Computed values

Calculations on an In atom (bonded to 5 O; 3.81 Å from the defect) at an O vacancy holding two H (charge 0; as two H on metals; the missing O was bonded to 2 In and 1 Zn; nearest metals In at 2.1 Å, In at 2.5 Å, Zn at 2.5 Å, Zn at 2.6 Å and Zn at 3.7 Å) in low-density a-InGaZnO4 (ρ = 4.75 g/cm³) with HSE06 on r²SCAN geometries (remark: such values missed their lab check, which had only other elements; a learned potential made the glass) yield a QCC C_Q for In-115 of 238 MHz.

With HSE06-D3//r²SCAN+rVV10, we obtain for AlCl3 on (111)-oriented diamond with a single hydrogen atom bonded to every surface carbon (associative (non-dissociative) adsorption at 1.14 nm⁻²) (remark: not checked against measurements; counts from the monomer, though the vapour can be largely dimers) an adsorption energy (negative if bound) of -0.55 eV.